When an ordered monolayer of the thiol C7H8S (R-SH → RS* + ½ H2, R = benzyl) on clean Cu(100) (Γ = 4.51 molecules nm⁻², 2/cell) is calculated with rev-vdW-DF2 (remark: this kind of calculation missed its lab check; without the metal adatoms that real thiolates bind; such changes were mostly too negative), the work function shift relative to the uncoated surface is -1.36 eV.
When a Ga atom (bonded to 4 O; 3.52 Å from the defect) at an O vacancy holding two H (charge +2; as one H on metal and a hydroxyl; the missing O was bonded to 2 In and 1 Zn; nearest metals In at 1.8 Å, Zn at 2.5 Å, Zn at 2.7 Å, In at 2.8 Å and Zn at 3.2 Å) in amorphous In-Ga-Zn-O (In:Ga:Zn = 2:1:2) is calculated with HSE06 on r2SCAN geometries (remark: such values missed their lab check; a learned potential made the glass; the structure isn't a minimum in HSE06; includes a lasting rearrangement of the glass), the quadrupole interaction constant C_Q of the ⁷¹Ga nucleus is 15.3 MHz.
We ran rev-vdW-DF2 on the reaction Rh(acac)(cod)* → Rh(acac)* + cod* on Rh(211) (acac: acetylacetonate, cod: 1,5-cyclooctadiene) (remark: the barrier may be too low, as DFT didn't follow the whole path; the barrier may be far too high, as the path may not begin at the reactant's lowest pose; DFT didn't follow the whole path) and found that its d(Rh–C) at the transition state for the bond being cleaved is 2.27 Å, its modulus of the imaginary harmonic frequency of the transition structure on a rigid slab is 71 cm-1, its net Bader charge of the adsorbate at the transition state is -0.41 e and its zero-point energy correction to the forward activation energy is -0.01 eV.
When the reactant complex of the gas-phase protolysis Ti(N(CH3)2)2Cl2 + N2H4 → Ti(N(CH3)2)2(NH2NH)Cl + HCl (total electron spin 0) is calculated with PW6B95-D3(BJ)//ωB97X-D3(BJ) (remark: not checked against measurements), the relative enthalpy at 298 K (vs. separated reactants) is -60.0 kJ mol⁻¹.
We ran BEEF-vdW on rev-vdW-DF2 geometries on an ordered monolayer of the aminosilane C15H33NSi (O-H* + R-SiMe2(NMe2) → O-SiMe2R* + HNMe2, R = undec-10-enyl) on hydroxylated α-Al2O3(0001), with 15.3 bridging OH per nm² (remark: not checked against measurements; a small difference, which magnifies errors) and found that its reaction energy ΔE<sub>r</sub> per molecule inserted into the monolayer (from 2.04 to 2.56 molecules/nm², negative if downhill) is -0.8 eV and its reaction energy ΔE<sub>r</sub> per molecule inserted into the monolayer (from 2.56 to 3.41 molecules/nm², negative if downhill) is 4.2 eV.
We ran HSE06 hybrid DFT on a defect pair of a substitutional P atom and a substitutional P atom in Ge (μ<sub>tot</sub>(q = +1) = 1 μB, μ<sub>tot</sub>(q = 0) = 0 μB) (remark: the pair isn't bound at some charges; such barriers missed their lab check, and real ones can be far lower) and found that its Marcus activation energy for electron capture by the defect in charge state +1 is 0.10 eV, its classical activation energy for hole capture at charge 0, from the CC diagram is 0.06 eV and its activation barrier for capture of a hole at charge 0, Marcus model is 0.04 eV.
We ran rev-vdW-DF2 on the elementary step HCOOH* → HCO* + OH* over Ru(10-15) in the presence of 5.9 preadsorbed C<sub>2</sub>H<sub>5</sub> species per nm² (cell cross-section 1.35 nm^2) (remark: not checked against measurements; the layer rearranges into a higher form than its reference, and a lower one may exist; the layer rearranges into a lower form than its reference; the layer has a lower arrangement that the search missed; the search may have missed a lower arrangement of the layer) and found that its reaction energy with each species adsorbed separately is -0.69 eV.
We ran HSE06-D3(BJ)//r2SCAN+rVV10 on the etch step (*Si)GeBr3 + H(g) → *Si• + GeHBr3(g) (H• breaking the last Ge-Si back bond, from the Ge side) on Si(111) with one H on each top Si atom (1.15 nm^2 surface supercell) (remark: this method missed its lab check on barriers; semilocal DFT tends to lower or remove radicals' barriers) and found that its activation energy from the adsorbed state is 0.31 eV and its energy of the transition state relative to the isolated reactants is 0.29 eV.
We ran PBEsol on r2SCAN geometries on a Sn-for-Nb substitution in hexagonal NbB<sub>2</sub> (space group P6/mmm, hexagonal) (remark: not checked against measurements) and found that its Sn impurity formation energy, referenced to bulk Sn and bulk Nb is 6.83 eV.
We ran transition-state theory with Eckart tunneling on ωB97M-V//ωB97X-D3(BJ) on the homogeneous gas reaction SiCl(CH<sub>3</sub>)<sub>3</sub> + NH<sub>2</sub> → SiCl(CH<sub>2</sub>)(CH<sub>3</sub>)<sub>2</sub> + NH<sub>3</sub> (abstraction route) and found that its log10 P<sub>rxn</sub> (per collision, T = 100 °C, high-pressure limit) is -7.8, its log10 P<sub>rxn</sub> (per collision, T = 200 °C, high-pressure limit) is -7.1, its log10 P<sub>rxn</sub> (per collision, T = 300 °C, high-pressure limit) is -6.6 and its log10 P<sub>rxn</sub> (per collision, T = 400 °C, high-pressure limit) is -6.2.
We ran HSE06 hybrid DFT on Nb on Zr's site next to a vacancy of O in monoclinic ZrO2 (space group P21/c) (charge -2, spin 1/2, on the O site with 4 Zr at a mean 2.21 Å, about C1 symmetry, nucleus: Zr with 7 O at 2.05 to 2.28 Å, 3.47 Å from the atom with the most spin) (remark: hardly checked against measurements for such a metal; the isotropic part is numerically unsure by about 3 MHz; the isotropic part lacks core polarization) and found that its ⁹¹Zr hyperfine interaction tensor eigenvalue closest to zero is -7.67 MHz, its A(⁹¹Zr) principal value (middle in magnitude) is -8.70 MHz and its ⁹¹Zr principal hyperfine coupling constant of largest magnitude is -9.64 MHz.
When MoOCl<sub>4</sub>(ads) → MoCl<sub>4</sub>(ads) + O(ads) on MoSi<sub>2</sub>(112) (tetragonal, Si termination, I precoverage 5.6 nm⁻²) (cell cross-section 1.24 nm^2) is calculated with harmonic transition-state theory on r2SCAN+rVV10//rev-vdW-DF2 (remark: the same calculation in rev-vdW-DF2 missed its lab check on clean surfaces' barriers; the barrier may be too high, as the path starts above the reactants' lowest state; the surface itself rearranges; the layer rearranges into a higher form than its reference, and a lower one may exist; the search may have missed a lower arrangement of the layer; any barrier to entering the layer is left out; may be too fast, as any rise to the separated fragments isn't counted), the log10 of the unblocked reaction probability per gas-surface encounter at 300 °C (no blocking by the layer) is -4.5.
When one Xe atom in a-Si:H with C_H = 10 at.% (simulation cell: H<sub>12</sub>Si<sub>108</sub>) (lowest-energy solute site in one amorphous cell, centred 2.47 Å from the nearest atom of the solute-free host, minimum solute–host separation r(Xe–H) = 2.77 Å) is calculated with r2SCAN on r2SCAN+rVV10 geometries (remark: not checked against measurements; a learned potential made the glass), the incorporation energy relative to the isolated gas species (negative if bound) is 0.38 eV.
When the gas-phase oxidative addition Ru(acac)2(CO) + CH3CH2I → Ru(C2H5)(acac)2I(CO) (acac: acetylacetonate) is calculated with ωB97M-V//ωB97X-D3(BJ), the ratio of the Eckart tunneling-corrected to the uncorrected rate constant for the highest TS at 100 °C is 1, the ratio of the Eckart tunneling-corrected to the uncorrected rate constant for the highest TS at 200 °C is 1, the ratio of the Eckart tunneling-corrected to the uncorrected rate constant for the highest TS at 300 °C is 1 and the ratio of the Eckart tunneling-corrected to the uncorrected rate constant for the highest TS at 400 °C is 1.
When the band of the bend of OH bonded to Hf (mixed with the Hf-O stretch of OH bonded to Hf; bend of OH bonded to two Hf; one mode per cell) at the reacting site before the step O-H* + SiMe3(NMe2) → O-SiMe3* + HNMe2 on amorphous HfO<sub>2</sub> with 6.7 OH/nm² (supercell cross-section 1.2 nm²) is calculated with r2SCAN+rVV10 (remark: not checked against measurements; one small patch, and a learned potential made the glass; less sure, as it couples to atoms that were held), the IR intensity per cell with the field normal to the surface is 1.0 km/mol.
We ran r2SCAN meta-GGA on Cl_O in amorphous In-Ga-Zn-O (In:Ga:Zn = 2:3:1) (O site whose first coordination shell was Ga, Ga, Zn and In at 1.88, 2.02, 2.12 and 2.22 Å, respectively) (remark: a learned potential made the glass; not checked against measurements; one site in one model; one of its charges may have a lower form; includes a lasting rearrangement of the glass; in a larger cell the conduction band may take its electrons) and found that its (1−/1+) defect level below the bottom of the conduction band is -0.88 eV.